Calculated properties

a-Al3O3N, one Ne atom, at one cell's bottleneck, in a ring of 6 Al, 3 N and 3 O atoms, centred 1.12 Å from the nearest atom of the undisturbed glass, closest contact Ne to Al 2.12 Å by rev-vdW-DF2 on r2SCAN+rVV10 geometries (remark: not checked against measurements; a learned potential made the glass; bonds of the glass change; the top is approximate, as no saddle converged) → permeation barrier (highest point on the lowest-barrier path through the glass, relative to the free gas) 3.65 eV, activation energy for diffusion, from the most stable site to the top of the easiest path through the glass 2.88 eV
a-GeS2, one Ne atom, at one cell's bottleneck, in a ring of 9 Ge and 9 S atoms, centred 2.63 Å from the nearest atom of the undisturbed glass, closest contact Ne to S 2.94 Å by r2SCAN+rVV10 (remark: not checked against measurements; a learned potential made the glass) → permeation barrier (highest point on the lowest-barrier path through the glass, relative to the free gas) 0.08 eV, activation energy for diffusion, from the most stable site to the top of the easiest path through the glass 0.21 eV, ZPE correction to the activation energy of permeation 0.02 eV